{"compound": "unsupported 8-cation-layer Hf0.5Zr0.5O2 (111) slab cleaved from the monoclinic P21/c phase", "system": "Hf and Zr in alternate planes, in-plane lattice relaxed, with areas as cut, bare", "method": "r²SCAN+rVV10", "remark": "this method missed its lab check", "Δd_7,8/d_bulk (cation layers counted from the higher-vacuum-level face) [%]": 0.5}
{"compound": "a free-standing (101) film of 12 cation layers cut from polar orthorhombic (Pca21) ZrO2", "system": "polar axis c, bare, faces named by its polarization as cut", "method": "r²SCAN+rVV10", "remark": "this method missed its lab check; the film left that phase as it relaxed, and what it became depends on the search", "(d_7,8 − d_bulk)/d_bulk for cation planes numbered from the +P face [%]": -1.2, "(d_8,9 − d_bulk)/d_bulk for cation planes numbered from the +P face [%]": 0.2, "(d_9,10 − d_bulk)/d_bulk for cation planes numbered from the +P face [%]": -3.7, "(d_10,11 − d_bulk)/d_bulk for cation planes numbered from the +P face [%]": 11.9, "(d_11,12 − d_bulk)/d_bulk for cation planes numbered from the +P face [%]": -18.0}
{"compound": "a free-standing (101) film of 8 cation layers cut from polar orthorhombic (Pca21) HfO2", "system": "polar axis c, with 2 × (O replaced by 2 F) on each face per 36 Å² cell", "method": "r²SCAN+rVV10", "remark": "not checked against measurements; it may have no barrier to the lower form; only metastable", "(d_7,8 − d_bulk)/d_bulk for cation planes numbered from the +P face [%]": -4.5}